(0001)-oriented wurtzite-phase ZnO, surface-hydroxylated to 5.6 bridging OH groups/nm², surface O atom (bonded to Zn, and to Cl of the adsorbate; accepting an H bond from O; 0.7 Å above the adsorbate-free surface's top heavy atom) beside reacted Cl2 (split into Cl (on Zn) and Cl (on O and Zn)), θ = 0.92 nm⁻² | r2SCAN+rVV10 (remark: the slab has an unscreened polarization field; other products may be lower) | O–Zn bond length: 2.00 Å | O–Cl bond length to the adsorbate: 1.69 Å | accepted H-bond length (H···acceptor, O donor): 1.68 Å